{"compound": "SnSTe", "space_group": "P3m1", "system": "sheet, 2 layers", "method": "r2SCAN+rVV10", "electronic density of states near the Fermi level (within about 0.2 eV) [states/eV per atom]": 0.259}